Simulation summary

Formula & System & Method & Remark & Energy change on moving the solute from a substitutional site in bulk Mo to the most stable segregation site [eV] \\
\hline
Ni solute atom in the [001]-tilt Σ5 (210) symmetric grain boundary of bcc Mo & Γ = 1/0.89 atoms/nm² & RPBE & the same calculation in r2SCAN missed its lab check & -1.37 \\